Calculated properties

compound; space group; theory; result
MnNaRb2I6; R-3m; HSE06; max. abs. magnetic moment per Mn atom (within atomic spheres) 4.41 μB
MoSn2O6; P321; HSE06; max. abs. magnetic moment per Mo atom (within atomic spheres) 1.10 μB
C8H9CuF8N4Sb; P4/nmm; HSE06; max. abs. magnetic moment per Cu atom (within atomic spheres) 0.72 μB
FrMo3O8; P-3m1; HSE06; max. abs. magnetic moment per Mo atom (within atomic spheres) 1.60 μB